At the r2SCAN level, Al3Fe7 (C2/m) shows a stiffness coefficient c44 of 116 GPa, a stiffness coefficient c55 of 45.8 GPa, a stiffness coefficient c66 of 99.4 GPa, a stiffness coefficient c15 of 48.5 GPa, a stiffness coefficient c25 of 13.9 GPa and a stiffness coefficient c35 of -49.9 GPa.